Computed values

MgO, V_Mg-Li_Mg, charge -1, S = 1, approximately C2v symmetry | r2SCAN on HSE06 geometries | total spin population on the Li atoms -0.01 electrons | total spin population on the Mg atoms -0.02 electrons | total spin population on the O atoms 2.03 electrons
ZnO, N_O-Li_Zn, spin-1/2 defect with charge -1 in a roughly C_3v configuration | HSE | total spin population on the Li atoms 0.04 electrons | total spin population on the N atoms 0.84 electrons | total spin population on the O atoms 0.07 electrons | total spin population on the Zn atoms 0.04 electrons